First-principles data

Crystal; Space group; Case; Theory; Remark; Result; observed
Mo4SSe7; Cm; (100) biaxial strain, ε = +1.6%; DFT (LDA); doubtful; electron band mass 0.62 m₀; -
MnWSb2; P-3m1; -; DFT-PBE; -; net spin moment 0.79 μB/atom; -
Al8P3As5; Cm; Cm chemical order, 46% hetero-pairs; WC; -; calculated band gap 1.30 eV; -
CuGaSi; F-43m; -; DFT-r2SCAN; -; V/N 15.8 Å³ per atom; -
HgMn3Te4; P-3m1; -; DFT-PBEsol; -; "N(E) within ~0.2 eV of E_F 0.632 states/eV per atom; spin polarization near the Fermi level -10.76 %; maximum spin magnetic moment on a single atom 3.445 μ_B"; -
molybdenum hemicarbide; Pbcn; (001) biaxial strain, ε = +1%; DFT (LDA); -; V/N 12.1 Å³ per atom; -
Be2Mn; P6_3/mmc; (0001) biaxial strain, ε = +1.6%; DFT-PBEsol; -; "unit-cell edge length a 4.192 angstrom; unit-cell edge length c 6.674 angstrom; volumetric mass density 4.771 g cm⁻³; mean NN distance 2.164 angstrom; shortest Mn nearest-neighbour distance 2.391 angstrom; maximum first-shell Mn–neighbour separation r_max 2.557 angstrom"; "unstrained Be2Mn (MgZn2 type, P63/mmc): a = 4.231, c = 6.909 Å; unstrained Be2Mn (P63/mmc): density 4.494 g/cm³ (X-ray density)"
Al2BAs3; P3m1; -; DFT-PBE; -; "volumetric mass density 3.940 g cm⁻³; mean NN distance 2.284 angstrom; unit-cell edge length a 3.839 angstrom; unit-cell edge length c 9.561 angstrom; ⟨d⟩ from the Al site to its 4 NNs 2.423 angstrom"; -
HoEuGa6; P6_3/mmc; -; PBE+U; -; "unit-cell edge length a 6.192 angstrom; unit-cell edge length c 9.786 angstrom"; -
Ga3P2As; P3m1; -; DFT-PBEsol; -; calculated smallest direct gap 1.189 eV; -
Ru3RhAl4; Im-3m; -; PET-OMat-S (machine-learned potential); -; "polycrystalline shear modulus in the Voigt-Reuss-Hill approximation 100.0 GPa; E_Hill 256.1 GPa; single-crystal elastic constant C11 299.9 GPa; single-crystal elastic constant C12 141.4 GPa; single-crystal elastic constant C44 116.9 GPa; ν_VRH 0.280"; -
Mg4SiGe; R-3m; (0001) biaxial strain, ε = +0.8%; PBE0@PBE; -; calculated smallest direct gap 1.939 eV; -
In2SeS; C2/m; -; DFT-HSE06; doubtful: it includes the strain energy of another functional's geometry; E − E(Pm ordering) 3.649 meV per atom; -
TiWAl2; Pmmm; -; EAM (force field); without LO-TO splitting; maximum zone-center phonon frequency (no LO-TO splitting) 280 cm⁻¹; -
Pb2TiSnO6; I4mm; (001) biaxial strain, ε = -1%; MACE-MPA-0 (machine-learned potential); doubtful: it relaxed to a cell whose proportions differ from the given one's by over 8%; V/N 14.9 Å³ per atom; -
BaCaTiNbO6; P4mm; at 15 GPa; AM05; -; calculated band gap 0.00 eV; -
Sn3GeO4; Cm; -; rev-vdW-DF2; -; calculated band gap 1.37 eV; -
Ag2CuSn; Pmm2; under biaxial strain of +2% in the (001) plane, other dimensions fixed; DFT (LDA); doubtful: the k-mesh, or the interpolation on it, may be too coarse; N(E) within ~0.2 eV of E_F 0.278 states/eV per atom; -
zinc(II) oxide; -; at 10 GPa; HSE06@PBE; -; calculated smallest direct gap 2.620 eV; ZnO (P63mc) at ambient pressure: band gap 3.2 eV (300 K)
InGa3Te4; P3m1; -; PET-OMat-S+D3(BJ) (machine-learned potential); -; ΔE_f -0.29 eV per atom; -
LiMgSb; P4/nmm; -; PBE+D3(BJ); -; N(E) within ~0.2 eV of E_F 0.175 states/eV per atom; -
TaFeGe; P-62m; spins ferromagnetic; DFT-PBE; -; "N(E) within ~0.4 eV of E_F 0.780 states/eV per atom; maximum spin magnetic moment on a single atom 0.000 μ_B"; -
Ta4GeC3; P-43m; +1% uniaxial deformation along [001]; PET-OMAD-S (machine-learned potential); without LO-TO splitting; maximum zone-center phonon frequency (no LO-TO splitting) 683 cm⁻¹; -
MnBi2Te4; -; atomically thin sheet, in-plane strain: +1.6%, biaxial; DFT-PBEsol; -; electron affinity (EA) 4.18 eV; -